Calculated properties

| formula | symmetry | method | states at the Fermi level [per eV per atom] |
|---|---|---|---|
| Pd$_{6}$AuZn$_{2}$ | #136 | DFT-r2SCAN | 0.48 |